Relaxed structures from a DFT study of C on Hf's site near the interface of amorphous HfO2 on amorphous SiO2

They can include metastable forms and reference structures, such as a clean host or a free molecule. Learned potentials proposed many of the starting structures, and made any amorphous part.

A periodic cell (CHf39O150Si35, charge -2), relaxed in r2SCAN:
225
Lattice="11 0 0 0 11 0 0 0 24.3671" pbc="T T T"
O 3.295 2.677 0.025
O 6.982 3.664 0.03
Si 8.043 2.442 0.202
Hf 7.864 7.315 0.278
O 1.045 3.4 0.506
O 0.957 9.036 0.533
O 7.195 1.287 1.02
O 9.32 2.905 1.098
Hf 4.145 7.474 1.077
Hf 10.62 4.701 1.208
O 6.02 7.74 1.32
O 8.888 8.649 1.464
Hf 0.253 10.678 1.526
O 8.606 5.879 1.579
Hf 7.551 10.217 1.647
O 2.096 0.363 1.686
O 4.329 1.182 1.776
Hf 2.635 2.38 1.904
O 9.282 0.166 1.996
O 0.65 5.993 2.325
O 3.154 8.873 2.298
O 3.367 6.443 2.571
O 4.438 3.455 2.701
Hf 5.846 1.956 2.816
O 5.873 10.746 2.777
O 0.249 1.482 2.953
O 7.473 3.134 3.015
O 0.252 9.134 2.965
Hf 3.687 10.696 2.975
Hf 9.312 1.968 3.098
O 9.872 4.195 3.249
O 1.698 3.62 3.335
Hf 7.932 5.054 3.343
Hf 1.708 7.691 3.407
Hf 9.426 8.307 3.431
O 7.638 9.241 3.47
O 6.029 5.588 3.765
Hf 4.064 5.069 3.851
O 2.866 1.26 3.981
O 8.143 0.676 4.244
Hf 0.458 5.007 4.349
O 10.885 7.062 4.431
O 8.36 6.762 4.467
O 5.572 1.436 4.752
Hf 1.231 1.991 4.838
O 2.219 5.971 4.756
O 4.404 9.969 4.809
Hf 6.442 10.197 4.806
O 9.994 2.347 5.121
O 2.136 8.677 5.106
O 9.55 9.122 5.316
O 0.303 0.224 5.457
O 3.961 3.83 5.466
O 7.663 4.472 5.529
O 6.102 8.256 5.499
O 4.482 6.312 5.648
O 1.296 3.816 5.819
Hf 6.538 6.321 5.768
Hf 9.223 0.308 5.942
O 10.215 5.265 6.079
Hf 4.022 8.381 6.139
Hf 9.805 7.258 6.231
Hf 4.425 2.044 6.3
O 2.431 1.562 6.589
Hf 9.112 3.569 6.558
O 7.316 10.6 6.591
Hf 2.743 5.08 6.69
Hf 0.94 9.86 6.733
O 8.394 1.762 7.096
O 8.051 6.816 7.153
O 0.412 7.924 7.243
O 2.803 9.644 7.4
O 4.897 0.393 7.465
O 3.156 6.949 7.546
O 5.883 2.742 7.596
O 9.905 10.235 7.579
O 5.064 8.656 7.903
O 0.003 2.952 8.023
O 3.373 3.579 8.015
O 1.24 5.447 8.1
O 5.821 5.679 8.081
Hf 6.8 0.872 8.158
O 0.985 0.201 8.387
Hf 1.773 2.034 8.46
O 8.798 4.147 8.494
Hf 1.658 7.371 8.852
Hf 7.774 5.92 8.977
Hf 4.009 10.258 8.963
Hf 5.096 3.89 9.21
Hf 10.821 4.531 9.249
Hf 4.884 7.285 9.333
O 9.745 6.365 9.387
O 3.329 1.171 9.501
Hf 10.248 10.609 9.514
O 8.438 0.989 9.579
O 6.111 10.355 9.563
O 3.191 8.43 9.725
O 0.424 8.85 9.717
O 3.788 5.704 9.934
O 6.917 7.473 9.861
O 5.959 2.082 10.048
O 6.87 4.493 10.188
O 1.395 3.483 10.284
Hf 7.987 2.764 10.512
O 1.072 6.233 10.572
O 9.056 9.187 10.575
O 0.033 0.908 10.77
O 9.83 3.589 10.898
Hf 7.076 9.289 10.946
O 4.007 3.548 11
Hf 10.38 7.595 10.959
O 5.148 8.264 11.325
O 3.9 10.512 11.287
Hf 4.228 1.589 11.368
Hf 2.582 4.967 11.404
Hf 0.286 2.501 11.817
O 9.015 6.581 12.093
Si 4.193 9.232 12.219
O 7.305 10.775 12.2
O 2.397 1.816 12.328
O 7.892 2.297 12.397
O 0.308 8.039 12.625
O 5.437 1.518 12.918
O 0.99 4.251 12.944
Si 6.992 1.106 13.043
O 3.484 5.814 12.962
O 2.948 8.602 13.049
O 7.276 8.19 13.062
Si 8.413 7.075 13.476
O 5.179 9.706 13.458
O 0.296 1.743 13.689
Si 1.849 1.359 13.807
O 2.045 10.799 14.024
Si 0.054 7.651 14.153
Si 6.138 8.641 14.183
O 9.608 4.125 14.286
Si 4.312 5.986 14.317
Si 0.21 4.551 14.361
O 7.735 5.919 14.379
O 5.328 7.266 14.395
O 9.468 7.862 14.441
Si 2.352 9.287 14.403
O 7.405 0.872 14.601
O 5.104 4.585 14.591
O 0.394 6.136 14.55
O 2.736 2.161 14.883
O 1.028 8.602 15.015
Si 8.441 4.744 15.247
O 6.979 9.358 15.378
O 3.428 9.268 15.615
O 3.402 6.219 15.662
O 7.229 3.816 15.848
O 0.715 3.899 15.752
Si 7.58 10.842 15.808
Si 5.597 3.912 15.983
O 4.891 2.472 16.287
Si 3.335 2.014 16.371
O 9.113 10.928 16.367
O 9.299 5.342 16.492
O 0.205 1.515 16.845
O 3.025 0.521 16.887
O 6.716 0.293 17.098
Si 0.836 3.012 17.087
Si 4.135 6.216 17.11
Si 3.295 9.952 17.07
O 5.036 4.856 17.201
O 5.213 7.417 17.281
O 2.437 2.938 17.364
Si 9.917 0.768 17.506
O 7.57 6.62 17.836
O 4.656 9.879 17.857
Si 8.936 5.828 17.987
O 2.258 9.095 17.975
O 9.053 1.963 18.228
O 3.031 6.495 18.256
Si 6.087 10.391 18.265
O 0.09 3.59 18.42
Si 6.386 7.512 18.391
O 6.932 9.031 18.534
O 10.052 6.784 18.637
O 10.35 10.78 18.713
O 8.675 4.514 18.885
Si 2.567 7.873 19.012
Si 9.633 3.235 19.073
O 5.909 0.258 19.595
O 5.875 6.92 19.812
O 1.248 7.519 19.813
Si 10.67 7.37 20.015
O 3.713 8.36 20.064
Si 9.889 10.414 20.231
O 10.086 8.827 20.4
O 8.315 10.709 20.443
O 9.654 2.957 20.676
Si 6.964 0.509 20.773
O 7.209 2.084 20.847
Si 4.8 7.479 20.891
O 10.37 6.357 21.233
O 10.662 0.338 21.299
O 3.958 6.319 21.597
Si 8.357 2.883 21.655
O 5.669 8.407 21.91
O 7.734 4.327 21.979
O 6.312 10.994 22.152
O 1.519 10.137 22.48
Si 0.58 0.483 22.642
O 1.373 1.912 22.587
O 5.109 4.265 22.636
O 2.422 4.359 22.601
Si 3.796 5.219 22.79
Si 10.556 6.757 22.811
O 1.026 7.52 22.827
Si 5.939 9.638 22.917
O 8.601 2.094 23.064
Si 6.607 4.618 23.123
O 9.296 7.63 23.285
Si 2.01 3.08 23.538
O 6.729 6.15 23.512
Si 1.611 8.877 23.48
C 4.17 9.954 23.559
O 3.699 0.031 23.659
O 3.338 8.754 23.742
O 10.587 5.46 23.774
O 10.827 0.384 24.047
O 7.052 9.406 24.065
O 3.79 6 24.194

A periodic cell (CHf39O150Si35, charge -4), relaxed in r2SCAN:
225
Lattice="11 0 0 0 11 0 0 0 24.3671" pbc="T T T"
O 6.989 3.643 0.018
Si 8.056 2.431 0.192
Hf 7.794 7.353 0.265
O 0.785 9.03 0.446
O 1.042 3.444 0.465
Hf 4.098 7.702 0.945
O 7.231 1.288 1.032
O 9.337 2.909 1.08
Hf 10.604 4.728 1.162
O 6.057 7.899 1.26
O 8.902 8.598 1.487
Hf 0.275 10.661 1.469
O 2.112 0.419 1.589
O 8.598 5.869 1.561
Hf 7.547 10.191 1.609
O 4.4 1.304 1.709
Hf 2.696 2.412 1.844
O 9.299 0.132 1.972
O 0.661 5.978 2.311
O 2.954 8.872 2.322
O 3.399 6.544 2.545
O 4.456 3.516 2.712
Hf 3.755 10.646 2.7
Hf 5.856 1.99 2.833
O 5.934 10.831 2.78
O 0.243 1.427 2.976
O 7.49 3.152 3.01
O 0.247 9.127 2.97
Hf 9.329 1.944 3.062
O 9.88 4.196 3.226
O 1.675 3.58 3.299
Hf 7.956 5.066 3.302
Hf 1.691 7.656 3.38
Hf 9.439 8.32 3.421
O 7.653 9.26 3.491
O 6.065 5.652 3.737
Hf 4.096 5.166 3.778
O 2.923 1.221 3.872
O 8.177 0.686 4.247
Hf 0.471 4.954 4.33
O 10.862 7.012 4.417
O 8.359 6.769 4.478
O 2.226 5.943 4.731
O 4.401 9.903 4.652
O 5.62 1.455 4.792
Hf 1.312 1.946 4.753
Hf 6.431 10.229 4.772
O 10.007 2.36 5.106
O 2.094 8.625 5.159
O 9.621 9.115 5.342
O 4.029 3.879 5.443
O 0.338 0.235 5.47
O 7.645 4.473 5.527
O 6.127 8.295 5.516
O 4.491 6.364 5.612
Hf 6.555 6.364 5.713
O 1.35 3.779 5.8
Hf 9.258 0.313 5.922
O 10.24 5.226 6.089
Hf 4.019 8.417 6.079
Hf 9.817 7.227 6.209
Hf 4.478 2.103 6.296
O 2.501 1.549 6.548
Hf 9.092 3.563 6.514
Hf 2.776 5.079 6.636
O 7.341 10.598 6.574
Hf 0.951 9.803 6.673
O 8.424 1.75 7.097
O 8.059 6.793 7.145
O 0.402 7.887 7.273
O 4.92 0.4 7.443
O 2.821 9.663 7.355
O 3.178 6.94 7.544
O 5.933 2.744 7.63
O 9.924 10.24 7.58
O 5.063 8.666 7.882
O 0.029 2.914 8.038
O 3.413 3.577 7.993
Hf 6.833 0.842 8.125
O 1.267 5.416 8.098
O 5.803 5.667 8.11
O 1.028 0.174 8.384
Hf 1.806 2.011 8.383
O 8.812 4.131 8.479
Hf 1.673 7.336 8.842
Hf 4.008 10.263 8.923
Hf 7.776 5.898 8.959
Hf 5.103 3.887 9.216
Hf 10.836 4.504 9.228
Hf 4.881 7.286 9.293
O 9.744 6.339 9.399
O 3.345 1.183 9.491
O 6.118 10.346 9.548
Hf 10.289 10.579 9.499
O 8.438 0.969 9.577
O 3.191 8.443 9.7
O 0.438 8.826 9.732
O 6.917 7.463 9.844
O 3.77 5.723 9.955
O 5.956 2.077 10.082
O 6.887 4.478 10.189
O 1.407 3.482 10.298
Hf 7.994 2.74 10.497
O 1.071 6.22 10.574
O 9.062 9.169 10.567
O 0.021 0.874 10.798
O 9.836 3.567 10.89
Hf 10.38 7.572 10.949
Hf 7.078 9.278 10.917
O 4.012 3.555 11.015
O 5.149 8.264 11.321
O 3.902 10.515 11.286
Hf 4.241 1.588 11.352
Hf 2.579 4.966 11.405
Hf 0.298 2.486 11.798
O 9.007 6.57 12.096
Si 4.194 9.233 12.211
O 7.29 10.749 12.201
O 2.405 1.806 12.334
O 7.897 2.272 12.389
O 0.308 7.997 12.629
O 5.435 1.507 12.924
Si 6.989 1.088 13.035
O 0.967 4.242 12.957
O 3.453 5.813 12.997
O 2.947 8.605 13.048
O 7.264 8.178 13.07
Si 8.402 7.065 13.474
O 5.167 9.699 13.467
O 0.295 1.738 13.686
Si 1.846 1.35 13.805
O 2.033 10.789 14.04
Si 0.049 7.627 14.157
Si 6.128 8.635 14.186
O 9.585 4.111 14.309
Si 4.288 5.989 14.346
Si 0.189 4.53 14.37
O 7.712 5.905 14.367
O 5.316 7.262 14.417
O 9.461 7.846 14.443
Si 2.353 9.277 14.409
O 7.404 0.859 14.597
O 5.073 4.582 14.614
O 0.374 6.115 14.581
O 2.729 2.143 14.893
O 1.028 8.582 15.011
Si 8.41 4.739 15.251
O 6.965 9.354 15.384
O 3.423 9.258 15.628
O 3.4 6.228 15.705
O 7.201 3.803 15.847
O 0.694 3.876 15.763
Si 7.561 10.838 15.816
Si 5.572 3.903 16
O 4.872 2.461 16.303
Si 3.32 1.988 16.382
O 9.092 10.919 16.38
O 9.233 5.364 16.498
O 3.012 0.496 16.898
O 0.191 1.492 16.855
O 6.69 0.304 17.096
Si 0.821 2.988 17.096
Si 3.293 9.925 17.096
O 5.025 4.846 17.223
Si 4.128 6.212 17.159
O 2.422 2.914 17.371
O 5.194 7.415 17.356
Si 9.895 0.76 17.524
O 7.498 6.579 17.938
O 4.655 9.885 17.886
Si 8.893 5.83 18.006
O 2.262 9.056 17.989
O 9.034 1.974 18.212
O 3.024 6.466 18.304
Si 6.091 10.402 18.286
O 0.086 3.573 18.425
Si 6.36 7.541 18.481
O 6.958 9.049 18.503
O 10.021 6.81 18.583
O 10.313 10.789 18.739
O 8.677 4.505 18.893
Si 9.627 3.225 19.082
Si 2.545 7.846 19.061
O 5.925 0.244 19.624
O 1.197 7.465 19.792
O 5.861 7.069 19.937
Si 10.617 7.352 19.997
O 3.644 8.369 20.125
Si 9.881 10.411 20.275
O 10.055 8.817 20.369
O 8.314 10.713 20.516
O 9.661 2.936 20.675
Si 6.947 0.504 20.842
O 7.216 2.084 20.83
Si 4.756 7.589 21.036
O 10.221 6.3 21.15
O 10.714 0.312 21.306
Si 8.357 2.874 21.655
O 3.993 6.358 21.697
O 7.75 4.32 21.979
O 5.559 8.563 22.041
O 6.271 0.064 22.216
O 1.397 1.958 22.541
O 1.592 10.166 22.54
O 5.122 4.246 22.594
O 2.439 4.451 22.635
O 0.76 7.623 22.643
Si 0.651 0.493 22.651
Si 10.389 6.767 22.727
Si 3.855 5.251 22.895
O 8.607 2.078 23.053
Si 6.604 4.603 23.117
Si 5.915 9.754 23.113
O 9.117 7.617 23.165
Si 1.565 8.795 23.439
Si 2.015 3.131 23.502
O 6.72 6.125 23.517
O 10.508 5.502 23.738
O 3.055 8.274 23.696
O 3.823 0.052 23.801
O 10.857 0.477 24.039
O 7.266 9.482 24.012
O 3.308 2.728 24.339
O 3.993 5.899 24.346
C 4.484 10.175 24.334

A periodic cell (CHf39O150Si35, charge -3, net moment 1 μB), relaxed in r2SCAN:
225
Lattice="11 0 0 0 11 0 0 0 24.3671" pbc="T T T"
O 7.008 3.657 0.014
O 4.027 5.738 -0.002
C 5.186 10.313 0.035
Si 8.056 2.426 0.193
Hf 7.878 7.342 0.198
O 4.087 10.347 0.439
O 1.095 3.419 0.492
O 0.818 9.008 0.518
O 7.205 1.294 1.024
Hf 4.118 7.48 0.972
O 9.343 2.887 1.081
O 6.031 8.095 1.105
Hf 10.629 4.705 1.191
O 8.603 5.838 1.503
O 8.862 8.582 1.482
Hf 0.209 10.665 1.491
Hf 7.433 10.148 1.556
O 2.044 0.416 1.662
O 4.315 1.303 1.838
Hf 2.625 2.412 1.885
O 9.218 0.099 1.982
O 0.632 5.999 2.324
O 3.098 8.845 2.357
O 3.332 6.456 2.534
O 4.427 3.523 2.725
O 5.851 10.812 2.797
Hf 5.833 1.994 2.868
Hf 3.661 10.7 2.893
O 0.175 1.426 2.99
O 7.462 3.166 2.997
O 0.236 9.156 2.989
Hf 9.268 1.924 3.063
O 9.85 4.21 3.235
O 1.598 3.591 3.308
Hf 7.941 5.08 3.271
Hf 1.689 7.697 3.39
Hf 9.404 8.365 3.431
O 7.581 9.256 3.442
O 6.038 5.681 3.692
Hf 4.077 5.147 3.824
O 2.823 1.246 3.955
O 8.113 0.686 4.266
Hf 0.432 5.008 4.338
O 8.341 6.783 4.439
O 10.846 7.069 4.427
O 2.203 5.974 4.745
O 5.563 1.483 4.802
Hf 1.204 1.987 4.813
O 4.373 9.984 4.768
Hf 6.419 10.235 4.785
O 9.953 2.361 5.116
O 2.098 8.669 5.14
O 9.515 9.143 5.34
O 0.282 0.239 5.485
O 3.964 3.872 5.455
O 7.608 4.49 5.502
O 6.095 8.305 5.5
O 4.489 6.355 5.623
Hf 6.546 6.375 5.695
O 1.288 3.822 5.807
Hf 9.207 0.326 5.952
O 10.188 5.261 6.077
Hf 4.005 8.418 6.117
Hf 9.791 7.264 6.216
Hf 4.411 2.101 6.329
Hf 9.049 3.588 6.515
O 2.424 1.577 6.585
O 7.295 10.617 6.598
Hf 2.731 5.089 6.662
Hf 0.931 9.848 6.718
O 8.376 1.778 7.109
O 8.028 6.81 7.134
O 0.385 7.922 7.256
O 2.795 9.661 7.393
O 4.877 0.419 7.476
O 3.149 6.954 7.538
O 5.885 2.764 7.63
O 9.892 10.249 7.592
O 5.047 8.672 7.898
O 0.004 2.937 8.041
O 3.375 3.586 8.008
O 1.232 5.445 8.098
O 5.783 5.68 8.125
Hf 6.789 0.871 8.151
O 0.991 0.189 8.401
Hf 1.768 2.028 8.446
O 8.79 4.152 8.476
Hf 1.652 7.365 8.846
Hf 7.756 5.917 8.96
Hf 3.992 10.271 8.959
Hf 5.081 3.907 9.228
Hf 10.81 4.526 9.235
Hf 4.871 7.293 9.316
O 9.727 6.363 9.39
O 3.321 1.186 9.52
Hf 10.249 10.602 9.516
O 8.422 0.983 9.584
O 6.096 10.359 9.562
O 3.176 8.441 9.72
O 0.418 8.844 9.726
O 6.907 7.479 9.85
O 3.761 5.723 9.955
O 5.944 2.09 10.08
O 6.873 4.494 10.194
O 1.391 3.495 10.297
Hf 7.982 2.761 10.503
O 1.059 6.236 10.574
O 9.05 9.181 10.579
O 0.015 0.903 10.787
O 9.823 3.588 10.894
Hf 7.067 9.288 10.929
O 3.998 3.564 11.03
Hf 10.373 7.586 10.955
O 5.14 8.268 11.329
O 3.898 10.521 11.302
Hf 4.234 1.599 11.374
Hf 2.568 4.98 11.418
Hf 0.282 2.505 11.81
O 9.016 6.564 12.095
Si 4.192 9.238 12.225
O 7.294 10.765 12.197
O 2.392 1.808 12.336
O 7.895 2.292 12.391
O 0.302 8.02 12.632
O 5.442 1.514 12.937
Si 6.999 1.1 13.037
O 0.978 4.253 12.953
O 3.453 5.826 13.004
O 7.269 8.175 13.056
O 2.947 8.61 13.06
Si 8.407 7.062 13.47
O 5.178 9.701 13.47
O 0.288 1.75 13.693
Si 1.837 1.353 13.809
O 2.019 10.793 14.047
Si 0.049 7.638 14.16
Si 6.143 8.634 14.181
O 9.599 4.116 14.295
Si 4.297 5.995 14.349
Si 0.199 4.542 14.369
O 7.715 5.902 14.361
O 5.328 7.266 14.421
O 9.459 7.846 14.444
Si 2.35 9.284 14.418
O 7.45 0.858 14.586
O 5.078 4.585 14.608
O 0.382 6.126 14.575
O 2.733 2.142 14.89
O 1.029 8.585 15.024
Si 8.416 4.731 15.235
O 7 9.346 15.369
O 3.434 9.267 15.626
O 3.422 6.237 15.718
O 7.213 3.788 15.826
O 0.708 3.887 15.759
Si 7.609 10.826 15.793
Si 5.587 3.899 15.987
O 4.892 2.456 16.288
Si 3.34 1.992 16.373
O 9.135 10.898 16.376
O 9.23 5.345 16.493
O 0.229 1.49 16.836
O 3.038 0.504 16.906
O 6.726 0.29 17.062
Si 0.85 2.991 17.083
Si 3.32 9.936 17.091
O 5.053 4.839 17.219
Si 4.16 6.207 17.165
O 2.45 2.926 17.361
O 5.236 7.402 17.381
Si 9.96 0.723 17.514
O 4.681 9.885 17.887
Si 8.92 5.781 18.012
O 7.549 6.575 18.002
O 2.296 9.065 17.991
O 9.102 1.907 18.259
O 3.058 6.468 18.316
Si 6.124 10.404 18.253
O 0.118 3.562 18.42
Si 6.397 7.535 18.506
O 6.975 9.051 18.534
O 10.088 6.719 18.582
O 10.423 10.726 18.7
O 8.695 4.447 18.888
Si 9.677 3.191 19.093
Si 2.577 7.854 19.053
O 5.99 0.309 19.56
O 1.228 7.509 19.794
O 5.894 7.063 19.97
Si 10.657 7.308 19.981
O 3.668 8.36 20.141
Si 9.956 10.352 20.222
O 10.006 8.746 20.334
O 8.41 10.78 20.431
Si 7.055 0.588 20.723
O 9.74 2.936 20.698
O 7.285 2.166 20.779
Si 4.771 7.573 21.04
O 10.361 6.244 21.154
O 10.832 0.162 21.291
Si 8.424 2.911 21.66
O 4.02 6.362 21.755
O 7.835 4.363 22.006
O 5.552 8.589 22.044
O 6.399 0.107 22.11
O 1.368 1.923 22.54
O 5.189 4.21 22.54
O 2.499 4.359 22.631
Si 0.684 0.434 22.669
Si 10.53 6.7 22.727
O 0.846 7.643 22.673
O 1.751 10.191 22.687
Si 3.902 5.169 22.87
Si 6.204 9.755 22.941
O 8.607 2.078 23.048
Si 6.649 4.613 23.109
O 9.212 7.489 23.149
Si 2.033 3.058 23.51
O 6.683 6.141 23.523
Si 1.632 8.784 23.533
O 10.66 5.45 23.747
O 3.111 8.223 23.827
O 7.507 9.402 23.811
O 10.828 0.41 24.019
O 3.292 2.535 24.333

A periodic cell (CHf39O150Si35, charge +2), relaxed in HSE06:
225
Lattice="11 0 0 0 11 0 0 0 24.3671" pbc="T T T"
O 3.597 9.925 0.005
O 6.994 3.755 0.16
Si 7.902 2.424 0.254
O 2.014 7.951 0.337
O 1.131 3.267 0.419
Hf 3.938 7.71 0.665
O 5.929 8.586 0.774
C 2.842 10.184 0.932
O 1.803 10.941 0.896
O 6.837 1.383 0.991
O 9.207 2.907 1.137
Hf 10.524 10.366 1.102
O 8.76 8.907 1.201
Hf 10.506 4.735 1.271
Hf 7.134 10.264 1.619
O 8.867 0.258 1.799
O 8.987 6.242 1.837
O 3.77 1.258 2.016
Hf 1.841 1.921 2.006
O 3.073 9.542 2.083
O 0.808 5.772 2.246
O 0.02 1.113 2.329
O 3.578 6.94 2.447
O 4.511 3.846 2.512
O 0.123 8.947 2.511
Hf 5.505 2.176 2.646
O 5.752 10.844 2.963
Hf 9.203 1.906 3.074
O 7.389 3.023 3.131
O 9.858 4.161 3.199
Hf 1.707 7.753 3.207
Hf 9.267 8.124 3.209
O 7.454 9.025 3.229
O 1.335 3.255 3.379
Hf 7.932 4.99 3.455
Hf 4.175 5.348 3.731
Hf 3.754 10.764 3.7
O 6.127 5.762 3.785
O 2.139 0.861 3.879
O 8.21 0.541 4.271
Hf 0.5 5.022 4.293
O 10.98 7.159 4.275
O 4.888 1.652 4.51
O 2.272 6.043 4.524
O 8.429 6.718 4.482
O 2.751 8.868 4.507
Hf 6.719 10.01 4.866
O 10.072 2.283 5.038
O 9.304 9.106 5.131
Hf 1.159 2.003 5.171
O 4.03 4.025 5.338
O 4.761 10.2 5.305
O 7.738 4.474 5.487
O 4.503 6.408 5.641
O 6.202 8.189 5.56
O 0.316 0.186 5.8
O 1.407 3.955 5.769
O 10.262 5.322 5.923
Hf 6.588 6.271 5.899
Hf 9.234 0.298 6.029
Hf 9.854 7.347 6.1
Hf 4.119 8.438 6.191
Hf 4.472 2.312 6.398
Hf 9.24 3.616 6.617
Hf 2.836 5.215 6.609
O 2.494 1.696 6.664
O 7.323 10.679 6.654
O 8.449 1.841 7.069
O 8.173 6.867 7.13
O 0.484 8.032 7.09
Hf 0.811 10.055 7.345
O 2.783 9.768 7.393
O 3.176 7.064 7.494
O 4.917 0.637 7.555
O 6.004 2.931 7.589
O 9.77 10.313 7.758
O 0.048 3.106 7.896
O 3.493 3.713 7.926
O 5.097 8.785 7.933
O 1.304 5.513 8.045
O 5.925 5.817 8.029
Hf 6.81 1.014 8.213
O 8.873 4.324 8.434
Hf 1.852 2.266 8.577
O 0.842 0.539 8.723
Hf 1.682 7.425 8.81
Hf 7.867 6.093 9.003
Hf 4.076 10.364 8.975
Hf 10.855 4.66 9.246
Hf 5.17 4.027 9.267
O 9.851 6.5 9.344
Hf 4.917 7.395 9.371
O 3.336 1.282 9.519
O 0.442 8.979 9.529
O 8.451 1.19 9.617
O 6.144 10.489 9.585
O 3.201 8.497 9.684
Hf 10.058 10.864 9.746
O 6.95 7.63 9.827
O 3.877 5.768 9.915
O 5.99 2.236 10.052
O 6.931 4.653 10.183
O 1.385 3.528 10.26
O 1.125 6.296 10.514
Hf 7.972 2.92 10.64
O 9.081 9.304 10.662
O 9.851 3.7 10.867
Hf 10.444 7.736 10.934
O 3.996 3.634 10.99
Hf 7.068 9.382 11.02
O 10.796 0.923 11.177
O 5.138 8.359 11.292
O 3.915 10.594 11.266
Hf 4.18 1.676 11.428
Hf 2.615 5.074 11.447
Hf 0.268 2.627 11.938
O 9.027 6.685 11.929
Si 4.195 9.32 12.223
O 7.361 10.937 12.151
O 2.359 1.901 12.363
O 7.848 2.461 12.495
O 0.392 7.981 12.598
O 5.43 1.58 12.912
O 3.525 5.929 12.94
O 1.039 4.367 12.974
O 7.282 8.22 12.98
Si 6.99 1.199 13.076
O 2.964 8.714 13.064
Si 8.435 7.093 13.355
O 5.251 9.751 13.406
O 0.318 1.92 13.799
Si 1.845 1.44 13.877
O 2.001 10.873 14.017
Si 0.084 7.671 14.145
Si 6.176 8.659 14.15
O 7.753 5.904 14.195
O 9.655 4.183 14.27
Si 4.327 6.045 14.328
O 9.482 7.868 14.32
Si 0.246 4.606 14.431
O 5.367 7.303 14.394
Si 2.345 9.376 14.428
O 7.392 0.896 14.599
O 5.051 4.611 14.566
O 0.424 6.188 14.629
O 2.778 2.188 14.931
O 1.009 8.678 14.985
Si 8.409 4.77 15.16
O 7.052 9.345 15.312
O 3.407 6.299 15.648
O 3.419 9.352 15.634
O 7.193 3.844 15.74
O 0.71 3.944 15.825
Si 7.611 10.829 15.767
Si 5.571 3.933 15.952
O 4.907 2.491 16.306
O 9.149 10.923 16.273
Si 3.358 2.029 16.431
O 9.15 5.402 16.45
O 0.243 1.506 16.826
O 6.713 0.221 17.037
O 3.042 0.543 16.953
Si 0.849 3.002 17.127
Si 4.087 6.221 17.12
Si 3.291 9.97 17.127
O 5.007 4.88 17.162
Si 9.966 0.707 17.434
O 2.447 2.953 17.405
O 5.13 7.428 17.408
Si 8.8 5.736 17.982
O 7.4 6.472 18.018
O 2.238 9.072 17.977
O 4.63 9.892 17.963
O 9.085 1.846 18.214
O 2.939 6.447 18.236
Si 6.105 10.373 18.243
O 0.087 3.509 18.48
Si 6.312 7.507 18.501
O 9.906 6.731 18.583
O 6.93 9.005 18.557
O 10.383 10.624 18.567
O 8.659 4.386 18.853
Si 2.448 7.814 18.984
Si 9.618 3.118 19.072
O 6.055 0.325 19.521
O 1.097 7.439 19.736
Si 10.527 7.298 19.939
O 5.818 7.06 19.988
O 3.506 8.252 20.145
Si 9.985 10.334 20.105
O 9.952 8.739 20.376
O 8.522 10.906 20.45
Si 7.054 0.479 20.744
O 9.584 2.784 20.677
Si 4.578 7.382 20.963
O 0.05 0.1 21.055
O 7.093 2.052 21.069
O 10.197 6.212 21.136
O 3.804 6.076 21.522
Si 8.354 2.802 21.734
O 6.435 10.607 21.965
O 8.044 4.329 22.154
O 5.213 8.221 22.248
O 0.589 4.222 22.366
Si 0.064 5.747 22.406
Si 0.685 0.18 22.53
O 5.516 4.511 22.569
O 1.17 6.927 22.56
Si 6.476 9.169 22.634
O 1.508 1.628 22.667
O 1.475 9.716 22.689
Si 4.044 5.095 22.791
O 7.911 8.522 22.799
O 3.033 3.838 22.964
O 8.508 2.012 23.172
Si 1.566 3.18 23.163
Si 6.933 4.773 23.257
Si 1.085 8.308 23.419
O 10.601 0.222 23.718
O 10.171 5.774 23.822
O 7.25 6.209 23.847
O 10.605 8.502 24.029
O 4.058 6.037 24.107
Hf 8.8 7.403 24.204
O 6.091 9.701 24.229
